HfCo₈ [I4/mmm, No. 139], Ni incorporated on the Co sublattice (Ni_{Co}) (next to 10 Co and 2 Hf), 1/24 substitution by r²SCAN -> density of states within about 0.4 eV of the Fermi energy 0.809 states/eV per atom, spin polarization near the Fermi level -68.53 %, total spin magnetic moment of the cell 36.36 Bohr magnetons, largest single-site spin moment (m_max) 1.802 Bohr magnetons
Ge₄Bi₃InTe₁₀ [Pm, No. 6], neutral Bi vacancy (V_{Bi}) (site 3 of 3), 36-atom cell, chemical potentials of the pure elements by rMS-RPBEl (remark: doubtful: it includes the strain energy of another functional's geometry) -> E_form 0.61 eV
Mg₂Zr₂PdPt₃ [Imm2, No. 44] by r²SCAN -> atomic volume 17.8 Å3/atom
Ni3Cu2Ga [P-3m1] by PET-OMat-S (machine-learned potential) (remark: without LO-TO splitting) -> top zone-centre optical mode 257 cm-1
Ti2As [P31m], neutral As vacancy (site 2 of 2), 54-atom cell, As-rich by TM (remark: doubtful: it includes the strain energy of another functional's geometry) -> E_form 3.63 eV
Nb₃Rh [P4/mmm, No. 123] by HSE -> density of states within about 0.4 eV of the Fermi energy 0.655 states/eV per atom
fluorite-type BaF₂, neutral He interstitial (Heᵢ), 24-site supercell, μ_Ba at the Ba-rich limit by AM05 (remark: doubtful: it includes the strain energy of another functional's geometry) -> E_form 0.24 eV
ordered Rb₀.₅Na₀.₅PbSb₀.₅As₀.₅ [Cm, No. 8] by r²SCAN -> aggregate compressional wave velocity VP 2.584 km s⁻¹, shear sound speed (polycrystalline) 1.454 km s⁻¹, θD from the mean sound velocity 148.1 K
ScBiS3 [P21/m] by HSE -> min. internuclear distance 2.539 Å
MgZn₅O₆ [P2, No. 3], neutral Zn vacancy (V_{Zn}) (site 3 of 3), 24-atom cell, chemical potentials of the pure elements by GGA-PBEsol (remark: doubtful: it relaxed to a cell whose proportions differ from the given one's by over 8%) -> E_form 5.59 eV
NbCu2 [P6/mmm], (11-20) surface, 10.6 Å film by r²SCAN -> nearest-neighbor distance averaged over all atoms 2.499 Å, film thickness measured between the outermost atomic centers 8.597 Å, min. internuclear distance 2.422 Å
Cu3NbSe3Te [R3m], neutral Te vacancy, 32-atom cell by r²SCAN -> calculated maximum gap around the Fermi energy 1.154 eV, calculated E_LUMO − E_HOMO 1.154 eV